Simulation summary

Compound, System, Theory, Remark, Mixing enthalpy ΔH_mix with respect to GeC and SnC in the same 2D structure [meV/atom]
ordered Sn0.5Ge0.5C, isolated sheet, PBE+D3(BJ), doubtful: the cell and its end members may not have kept one structure, 45.86